First-principles data

formula; theory; remark; n(1550 nm)
a-Sb₀.₄₁Te₀.₃₁Se₀.₂₈; r2SCAN with HSE06's shift; a learned potential made the glass; 4.371
a-Se₀.₆₅Te₀.₂₂Ge₀.₁₃; r2SCAN with HSE06's shift; a learned potential made the glass; 2.911